rhodium (100) surface with adsorbed CH, 1.16 nm² cell by rev-vdW-DF2 -> surface work function at 0.9 adsorbates/nm² 5.26 eV, average Bader charge per adsorbate at a coverage of 0.9 nm⁻² -0.40 e, surface work function at 3.4 adsorbates/nm² 4.88 eV, average Bader charge per adsorbate at a coverage of 3.4 nm⁻² -0.41 e, surface work function at 5.2 adsorbates/nm² 4.66 eV, average Bader charge per adsorbate at a coverage of 5.2 nm⁻² -0.42 e
cubic tantalum monocarbide in No. 225, isolated [111] nanowire with a diameter of 0.43 nm, made, 10 atoms per repeat, as Ta5C5 by r²SCAN (remark: this method missed its lab check on elements' work functions; partly reconstructed from the ideal cut; magnetic here, unlike the bulk, perhaps spuriously) -> work function Φ 4.12 eV
an adlayer of IrCp on Ir(100), 1.86 nm² cell by rev-vdW-DF2 (remark: a forced packing, past saturation) -> surface work function at 5.4 adsorbates/nm² 3.89 eV, average Bader charge per adsorbate at a coverage of 5.4 nm⁻² -0.01 e
silver (111) surface, bare before adsorption, with 6.9 × 10¹⁴ O atoms/cm² adsorbed, 0.86 nm² cell by RPBE//r2SCAN+rVV10 (remark: a rebuilt layer, which a real surface needn't reach; r2SCAN+rVV10 missed its lab check on level shifts) -> WF 4.74 eV, work function change relative to the unmodified surface 0.48 eV